According to r2SCAN, Np2Se5 (P42/nmc) has a Np 6d contribution to N(E$_F$) in states per eV per Np atom of 0.11, a Np 5f contribution to N(E$_F$) in states per eV per Np atom of 1.42 and a Se 4p contribution to N(E$_F$) in states per eV per Se atom of 0.30.
At the r2SCAN level, SrIr2Si2 (P4/nmm) shows a real relative permittivity (n² − k²) at 633 nm of -5.1 and an absorptive part ε$_2$ of the complex permittivity for 633 nm light of 13.
According to r2SCAN, Fr$_2$RbZnF$_6$ (Fm$\bar{3}$m, no. 225) has a net spin moment of 0.1 μB/atom.
At the HSE06 level, SrSiO$_3$ (P2$_1$2$_1$2$_1$, no. 19) shows a calculated E$_g$^dir of 6.61 eV and a calculated E$_g$^SOC of 6.48 eV.